Simulation summary

Task: estimate the PET-MAD-S 1.6 (machine-learned potential) result for monoclinic La5YSb6 (space group No. 12).
Answer: G_VRH 28.64 GPa, Young's modulus E in the Hill approximation 71.98 GPa, Poisson's ratio (Voigt–Reuss–Hill average) 0.257, longitudinal sound velocity v_l (polycrystalline) 3.782 km/s, transverse elastic wave velocity in the polycrystal 2.163 km/s and Debye temperature Θ_D from the average sound velocity 220.4 K

Q: What does PET-OMAD-S (machine-learned potential) give for monoclinic Y3Pd2Mg4 (space group No. 12)?
A: The G_VRH is 19.36 GPa, the Young's modulus E in the Hill approximation is 51.41 GPa, the Poisson's ratio (Voigt–Reuss–Hill average) is 0.328, the longitudinal sound velocity v_l (polycrystalline) is 4.069 km/s, the transverse elastic wave velocity in the polycrystal is 2.060 km/s and the Debye temperature Θ_D from the average sound velocity is 240.6 K.